First-principles data

Task: estimate the a mean-field microkinetic model on rev-vdW-DF2 (worse than guessing on published processes) result for Mo deposition on an Mo(321) substrate by thermal ALD with sequential exposures to MoCl5 and then HCOOH (doses: 10 Pa for 2 s then 100 Pa for 10 s, with 5 s purges) (remark: this model missed its lab check; every site acts as a step edge in the model; no growth of Mo, with solid MoCl2 favoured; that may be false, as this functional puts deposition too far uphill).
Answer: net growth per cycle (GPC) of Mo at 100 °C 0.00 atoms/nm², net growth per cycle (GPC) of Mo at 200 °C 0.00 atoms/nm² and net growth per cycle (GPC) of Mo at 300 °C 0.00 atoms/nm²

Q: What does a mean-field microkinetic model on r²SCAN+rVV10//rev-vdW-DF2 (worse than guessing on published processes) give for the three-pulse thermal ALD process for Mo3Si with MoOCl4 first, Si2Cl6 second and H2 third on Si-terminated Mo3Si(110) (doses: 10 Pa for 2 s then 100 Pa for 10 s then 100 Pa for 10 s, with 5 s purges) (remark: this model missed its lab check; some by-products' volatility is assumed; saturation is unsure, as dense layers rebuild the surface; self-limited growth, off the film's composition; the amount may depend on the film's assumed reach)?
A: The net growth per cycle (GPC) of Mo at 400 °C is 1.9 atoms/nm² and the net growth per cycle (GPC) of Si at 400 °C is 3.8 atoms/nm².